Calculations on Ta at the Σ11 (332)[1-10] symmetric tilt grain boundary in fcc Cu (substituting for Cu, 0.83 solute atoms per nm²) with r²SCAN + Landauer transport (remark: this method missed its lab check on pure metals' clean boundaries; may not be converged) yield a specific resistance added to the clean boundary's of 0.152 fΩ m², a specific resistance of 0.334 fΩ m², a mean electron reflection probability of 27.3 % and a Landauer conductance per area of 0.8157 ×10¹⁵ S/m².
Calculations on Sn at the Σ19 (116)[1-10] symmetric tilt grain boundary in bcc Mo (substituting for Mo, 3.27 solute atoms per nm²) with LAK + Landauer transport (remark: the same calculation in r2SCAN missed its lab check on pure metals' clean boundaries; the solute changed the boundary's structure; may not be converged) yield a specific resistance added to the clean boundary's of 0.25 fΩ m², a specific resistance of 1.15 fΩ m², a mean electron reflection probability of 57.8 % and a Landauer conductance per area of 0.5044 ×10¹⁵ S/m².